Calculations on a vacancy on the Ga sublattice (VGa) in beta-gallia (C2/m) (on the Ga site with 4 O neighbours at a mean 1.84 Å, net spin 2 μB at charge -1 and 1 μB at charge -2, in a metastable form at charge -1) with HSE06 (remark: one charge is never the lowest (negative U); the carrier changes its orbital on the way; from an extrapolated curve; such barriers missed their lab check, and real ones can be far lower) yield a classical barrier for electron capture at charge state -1 (configuration-coordinate diagram) of 0.30 eV. Calculations on substitutional N on the O site (NO) in IGZO (InGaZnO4) (P2/m) (with its cations ordered, on the O site with 2 Ga + 2 Zn neighbours at a mean 1.99 Å, net spin 1 μB at charge +2 and 2 μB at charge +1, in a metastable form at charge +1) with r2SCAN (remark: one charge is never the lowest (negative U); a lower electronic state was found; one charge would lose its carrier to a band; from an extrapolated curve; such barriers missed their lab check, and real ones can be far lower) yield a classical barrier for electron capture at charge state +2 (configuration-coordinate diagram) of 0.32 eV, a Marcus barrier for conduction-band electron capture by the +2 charge state of 0.33 eV and an Eb (Marcus), hole capture, q = +1 of 0.67 eV. With HISS, we obtain for substitutional Os on the Si site (OsSi) in alpha-quartz silicon dioxide (P3_221) (net spin 2 μB at charge 0 and 3 μB at charge -1, in a metastable form at charge 0) (remark: a lower electronic state was found; such barriers missed their lab check, and real ones can be far lower) a classical barrier for electron capture at charge state 0 (configuration-coordinate diagram) of 1.05 eV, a Marcus barrier for conduction-band electron capture by the 0 charge state of 0.91 eV and an Eb (Marcus), hole capture, q = -1 of 2.26 eV. Calculations on the Ru interstitial (Ru_i) in monoclinic hafnium dioxide (net spin 2 μB at charge +2 and 1 μB at charge +1) with r2SCAN (remark: the spin is unsure; the host also self-traps holes; such barriers missed their lab check, and real ones can be far lower) yield a classical barrier for hole capture at charge state +1 (configuration-coordinate diagram) of 0.43 eV and an Eb (Marcus), hole capture, q = +1 of 0.42 eV. Calculations on substitutional Pt on the Si site (PtSi) in 4H-silicon carbide (on the hexagonal site of Si, net spin 0 μB at charge +2 and 1 μB at charge +1) with HISS (remark: such barriers missed their lab check, and real ones can be far lower) yield a classical barrier for hole capture at charge state +1 (configuration-coordinate diagram) of 0.15 eV and an Eb (Marcus), hole capture, q = +1 of 0.12 eV. Calculations on substitutional Si on the Zr site (SiZr) in monoclinic zirconium oxide (net spin 1 μB at charge -1 and 0 μB at charge -2) with r2SCAN (remark: a lower electronic state was found; one charge would lose its carrier to a band; the host also self-traps holes; from an extrapolated curve; such barriers missed their lab check, and real ones can be far lower) yield a classical barrier for hole capture at charge state -2 (configuration-coordinate diagram) of 2.23 eV. Calculations on interstitial N in β-Si3N4 (P63/m) (net spin 1 μB at charge -2 and 0 μB at charge -3, in a metastable form at charge -2) with r2SCAN (remark: one charge is never the lowest (negative U); an unsure charge correction; such barriers missed their lab check, and real ones can be far lower) yield a classical barrier for electron capture at charge state -2 (configuration-coordinate diagram) of 1.77 eV. With HISS, we obtain for substitutional Rh on the Ga site (RhGa) in wurtzite gallium(III) nitride (P6_3mc) (net spin 2 μB at charge 0 and 3 μB at charge -1) (remark: from an extrapolated curve; such barriers missed their lab check, and real ones can be far lower) a classical barrier for hole capture at charge state -1 (configuration-coordinate diagram) of 1.01 eV. With HSE06, we obtain for Co on Si's site in zinc-blende SiGe (F-43m) (an ordered alloy, net spin 2 μB at charge -1 and 3 μB at charge -2) (remark: such barriers missed their lab check, and real ones can be far lower) a classical barrier for electron capture at charge state -1 (configuration-coordinate diagram) of 0.43 eV and a Marcus barrier for conduction-band electron capture by the -1 charge state of 0.51 eV. With r2SCAN, we obtain for a vacancy on the O sublattice (VO) in bixbyite yttrium(III) oxide (net spin 0 μB at charge +2 and 1 μB at charge +1) (remark: the host also self-traps holes; such barriers missed their lab check, and real ones can be far lower) a classical barrier for hole capture at charge state +1 (configuration-coordinate diagram) of 0.51 eV and an Eb (Marcus), hole capture, q = +1 of 0.42 eV. With HISS, we obtain for a vacancy–F defect pair (V_Ge–F_i) in diamond-cubic germanium (Fd-3m) (net spin 1 μB at charge 0 and 2 μB at charge -1) (remark: the spin is unsure; such barriers missed their lab check, and real ones can be far lower) a classical barrier for electron capture at charge state 0 (configuration-coordinate diagram) of 0.49 eV, a Marcus barrier for conduction-band electron capture by the 0 charge state of 0.46 eV and an Eb (Marcus), hole capture, q = -1 of 0.19 eV. Calculations on a Ga–C defect pair (Ga_Si–C_i) in diamond cubic silicon (Fd-3m) (net spin 0 μB at charge +1 and 1 μB at charge 0, in a metastable form at charge 0) with HSE06 (remark: it has rearranged away from the named sites; one vibration describes it poorly; from an extrapolated curve; such barriers missed their lab check, and real ones can be far lower) yield a classical barrier for electron capture at charge state +1 (configuration-coordinate diagram) of 0.02 eV and a Marcus barrier for conduction-band electron capture by the +1 charge state of 0.02 eV. With DD-r²SCAN, we obtain for the Ir interstitial (Ir_i) in α-aluminium oxide (net spin 0 μB at charge +3 and 1 μB at charge +2, in a metastable form at charge +3) (remark: the same atoms are lower as another defect; the carrier changes its orbital on the way; from an extrapolated curve; such barriers missed their lab check, and real ones can be far lower) a classical barrier for electron capture at charge state +3 (configuration-coordinate diagram) of 1.29 eV. With HSE06, we obtain for substitutional Li on the In site (LiIn) in cubic indium sesquioxide (on the In site with 6 O neighbours at a mean 2.19 Å, net spin 1 μB at charge +1 and 0 μB at charge 0) (remark: the same atoms are lower as another defect; the carrier changes its orbital on the way; such barriers missed their lab check, and real ones can be far lower) a classical barrier for electron capture at charge state +1 (configuration-coordinate diagram) of 0.18 eV and a Marcus barrier for conduction-band electron capture by the +1 charge state of 0.40 eV. Calculations on Tc on Ga's site in zinc-blende GaP (F-43m) (net spin 0 μB at charge 0 and 1 μB at charge -1) with r2SCAN (remark: from an extrapolated curve; such barriers missed their lab check, and real ones can be far lower) yield a classical barrier for electron capture at charge state 0 (configuration-coordinate diagram) of 0.10 eV. With HISS, we obtain for substitutional Pt on the Hf site (PtHf) in HZO (HfZrO4) (Pc) (net spin 1 μB at charge +1 and 0 μB at charge 0) (remark: the host also self-traps holes; from an extrapolated curve; such barriers missed their lab check, and real ones can be far lower) a classical barrier for hole capture at charge state 0 (configuration-coordinate diagram) of 0.03 eV.